Rb2CdCl4 in I4/mmm by r²SCAN+rVV10 -> cell volume per atom 31 Å³/atom